{"compound": "NbSe₂IBr", "space_group": "No. 2", "system": "two-dimensional structure, 2 layers", "method": "DFT (LDA)", "ionization potential (IP) [eV]": 5.3}